Calculated properties

Calculations on BaRh₄Al₂As₂ in No. 139 with DFT (r2SCAN) yield an energy relative to competing phases of 48 meV atom⁻¹. With DFT (r2SCAN), we obtain for LaHfTa₅Mo₃ in No. 129 an energy relative to competing phases of 46 meV atom⁻¹ and a DOS(E_F) of 0.93 per eV per atom. With DFT (r2SCAN), we obtain for La₈Sb₇ in No. 225 an energy relative to competing phases of 51 meV atom⁻¹. Calculations on LaIrZnGeSb in No. 129 with DFT (r2SCAN) yield an energy relative to competing phases of 64 meV atom⁻¹ and a DOS(E_F) of 0.33 per eV per atom. With DFT (r2SCAN), we obtain for CaNi2Si2 in I4/mmm an energy relative to competing phases of 146 meV atom⁻¹, an E_coh per atom of 4.65 eV/atom and a DOS(E_F) of 0.46 per eV per atom. With DFT (r2SCAN), we obtain for Os₃IrB₄ in No. 187 an energy relative to competing phases of 18 meV atom⁻¹ and a DOS(E_F) of 0.24 per eV per atom. Calculations on K₄MoO₅ in No. 2 with DFT (r2SCAN) yield an energy relative to competing phases of 35 meV atom⁻¹. With r2SCAN+rVV10, we obtain for CsCl-type LiMg an energy relative to competing phases of -8 meV atom⁻¹ and a DOS(E_F) of 0.39 per eV per atom. Calculations on LaAuO₂ in No. 166 with DFT (r2SCAN) yield an energy relative to competing phases of 62 meV atom⁻¹. Calculations on Nb₆VS₈ in No. 10 with DFT (r2SCAN) yield an energy relative to competing phases of 39 meV atom⁻¹ and a DOS(E_F) of 0.34 per eV per atom. With DFT (r2SCAN), we obtain for Mo₂ReSi₆ in No. 71 an energy relative to competing phases of 48 meV atom⁻¹. With HSE06+D3, we obtain for Zn₂ScO₂N in No. 164 an energy relative to competing phases of 26 meV atom⁻¹. With DFT (r2SCAN), we obtain for SrMgGeO₄ in No. 62 an energy relative to competing phases of 22 meV atom⁻¹. Calculations on K4Zr6SbTe11 in Pm with DFT (r2SCAN) yield an energy relative to competing phases of 20 meV atom⁻¹ and a DOS(E_F) of 0.38 per eV per atom. Calculations on RhCu₆Au in No. 225 with DFT (r2SCAN) yield an energy relative to competing phases of 13 meV atom⁻¹ and a DOS(E_F) of 0.44 per eV per atom. Calculations on CuS in F-43m with DFT (r2SCAN) yield an energy relative to competing phases of 15 meV atom⁻¹ and a DOS(E_F) of 0.82 per eV per atom. With DFT (r2SCAN), we obtain for SrAl₂ in No. 129 an energy relative to competing phases of 17 meV atom⁻¹ and a DOS(E_F) of 0.19 per eV per atom. Calculations on InAlS₃ in No. 58 with r2SCAN+rVV10 yield an energy relative to competing phases of 4 meV atom⁻¹. With DFT (r2SCAN), we obtain for K2Cu9S6 in Amm2 an energy relative to competing phases of 38 meV atom⁻¹ and a DOS(E_F) of 0.18 per eV per atom. Calculations on LaCd3P3 in P63/mmc with r2SCAN+rVV10 yield an energy relative to competing phases of -52 meV atom⁻¹.